Computed values

According to PBE0-D3(BJ)//ωB97X-D3(BJ), the gas-phase dissociation AlMe(O2CH) → Al(O2CH) + CH3 (remark: not checked against measurements) has a bond dissociation energy at 0 K of 1.95 eV. According to ωB97M(2)//PBE0-D3(BJ), the gas-phase reaction TeEt2 + NH3 → TeEt(NH2) + C2H6 (remark: not checked against measurements; the barrier from the reactants' complex may be much higher) has an activation enthalpy at 298 K (one step, from separated reactants) of 294.8 kJ/mol.